We ran vdW-DF-cx on IrTe₅ (space group P3̄m1, no. 164) and found that its volume is 27.6 Å³/atom. When a (103) slab of BaPt₂S₃ (space group P4₁2₁2, no. 92) is calculated with r2SCAN, the surface energy is 0.85 J/m2. When CoNi3Si8 (space group I4/mmm) (spin-orbit: if heavy) is calculated with r2SCAN, the resistivity at 300 K of a square wire 8 nm wide in r2SCAN, with any correction for spin-orbit coupling is 25.6 μΩ cm. We ran perturbation theory (r2SCAN) on Ba₂SiAs₄ (space group I4̄2d, no. 122) (temperature: 300, bands: hse06, carriers: electrons, doping: 19) and found that its electronic permittivity, as AMSET was given it is 10.2.